{"compound": "Ti2AlC", "space_group": "P63/mmc", "system": "P migration by the interstitial mechanism, at the highest saddle for diffusion in three dimensions, P next to 3 Ti and 3 Al, host C displaced off the lattice sites", "method": "r2SCAN meta-GGA", "Bader charge of P [e]": -2.14, "Bader volume of P [Å³]": 23.5}
{"compound": "zircon-type ZrSiO₄", "system": "P-P pair (P_Si–P_Si), charge 0, atom: P with 3 O at 1.56 to 1.59 Å and 1 Si at 2.33 Å, part of the defect", "method": "r2SCAN meta-GGA", "Bader charge of P (ground state) [e]": 2.30}
{"compound": "RuO2", "space_group": "P42/mnm", "system": "P trapped at a vacancy of O, P next to 3 O, host Ru displaced off the lattice sites", "method": "r2SCAN meta-GGA", "remark": "run without spin, though r2SCAN would give the crystal moments", "Bader charge of P [e]": 2.80, "Bader volume of P [Å³]": 5.6}
{"compound": "zinc blende gallium monophosphide", "system": "Ag dopant on a Ga site (Ag_Ga), charge -2, atom: P with 3 Ga at 2.30 to 2.31 Å and 1 Ag at 2.43 Å, 2.4 Å from the defect", "method": "r2SCAN meta-GGA", "Bader charge of P (ground state) [e]": -0.72, "change in the Bader charge of P (from the perfect crystal) [e]": 0.08}
{"compound": "zinc blende indium monophosphide", "space_group": "#216", "system": "Si-vacancy pair (Si_In–V_In), charge -2, atom: P with 3 In at 2.52 to 2.53 Å, 2.2 Å from the defect", "method": "r2SCAN meta-GGA", "Bader charge of P (ground state) [e]": -0.67, "change in the Bader charge of P (from the perfect crystal) [e]": 0.15}
{"compound": "VSi2", "space_group": "P6222", "system": "P trapped at a vacancy of V, P next to 8 Si and 4 V, one Si atom moved from its own site to a site of V", "method": "r2SCAN meta-GGA", "Bader charge of P [e]": -1.24, "Bader volume of P [Å³]": 15.2}
{"compound": "tantalum heminitride", "space_group": "#162", "system": "P interstitial (Pᵢ), most stable site, P takes a site of N and pushes that atom out, P next to 6 Ta, host N displaced off the lattice sites", "method": "r2SCAN meta-GGA", "Bader charge of P [e]": -1.68, "Bader volume of P [Å³]": 15.9}
{"compound": "substitutional P on the W site in amorphous W₄N", "system": "mean over sites", "method": "r2SCAN meta-GGA", "remark": "a learned potential made the glass", "Bader charge of P [e]": -1.01, "Bader volume of P [Å³]": 16.2, "magnetic moment of P [μB]": 0, "distance from P to its nearest atom [Å]": 2.42}
{"compound": "an extra P atom in amorphous Ti47N33O20", "system": "relaxed from the largest voids, mean over sites", "method": "r2SCAN meta-GGA", "remark": "a learned potential made the glass", "Bader charge of P (at rest) [e]": -1.38, "Bader volume of P (at rest) [Å³]": 22.2, "magnetic moment of P (at rest) [μB]": 0, "distance from P to its nearest atom (at rest) [Å]": 2.37}